First-principles data

Crystal  Symmetry  System  Functional  Result
Ag2Ta2Se5S  Cm  +1% uniaxial strain along [010]  DFT (PBEsol)  computed bandgap energy 0.00 eV
Ti2TaMo5  P4/mmm  -  DFT-LDA  near-Fermi-level density of states (DOS, window half-width ≈ 0.4 eV) 1.043 states/eV per atom